Computed values

Q: What does r²SCAN+rVV10 give for In₅Sn₂Bi₄ (P2/m)?
A: The EFG Vzz (Sn) is -8.79 ×10²¹ V/m² and the (Vxx − Vyy)/Vzz at the Sn site is 0.14.

Q: What does r²SCAN+U+rVV10 give for K₃Tl₃NiBr₈ (R-3m)?
A: The electron effective mass in the ab plane is 8.8 m0 and the electron mass parallel to the c-axis is 5.8 m0.

Q: What does r²SCAN+rVV10 give for Ca₂GeTe₄ (Pnma)?
A: The b-axis electron effective mass is 0.55 m0, the electron mass parallel to the c-axis is 0.74 m0 and the electron effective mass along the a axis is 0.84 m0.

Task: estimate the r2SCAN result for CaC2-type YC₂.
Answer: EFG Vzz (Y) -12.9 ×10²¹ V/m², (Vxx − Vyy)/Vzz at the Y site 0.00, EFG Vzz (C) -5.91 ×10²¹ V/m² and (Vxx − Vyy)/Vzz at the C site 0.00

Task: estimate the r2SCAN result for the 119Sn Mössbauer spectrum of ScCo₄Sn (F-43m).
Answer: δIS (Sn, rel. to CaSnO₃ or SnO₂) 1.32 mm/s and QS(Sn) 0.00 mm/s

Q: What does r2SCAN give for GaMo4Se8 (Imm2)?
A: The valence-band effective DOS at 300 K is 2.2e+20 cm⁻³, the E(VB) − E(VB−1) in the spin channel of the valence-band maximum is 0.08 eV and the magnitude of the VBM offset between spin channels is 0.14 eV.

Task: estimate the r2SCAN result for Sr₂GeSi (Amm2).
Answer: C44 29.3 GPa, C55 28.0 GPa and C66 47.3 GPa

Task: estimate the r2SCAN result for Mn3Ru4Al (Pmmm).
Answer: net magnetic moment μ 0.42 μ_B/atom

Task: estimate the r2SCAN result for CsLa(SO₄)₂ (P2₁/c).
Answer: average Cs Bader charge 0.93 e, average La Bader charge 2.33 e, average S Bader charge 4.07 e and average O Bader charge -1.43 e

Q: What does r2SCAN give for Na₃AuO₃ (P4₂/mnm)?
A: The ΔEf is -1.21 eV per atom.

Task: estimate the r2SCAN result for Cs₆Rb₂Au₂O (C2/m).
Answer: O 2p electron count per atom (filled states) 5.4 and O 2p-band center vs. EF (occupied states) -2.06 eV

Q: What does r2SCAN give for BaPd(PO₄)₂ (R-3)?
A: The energy separation between the two highest valence bands is 0.08 eV.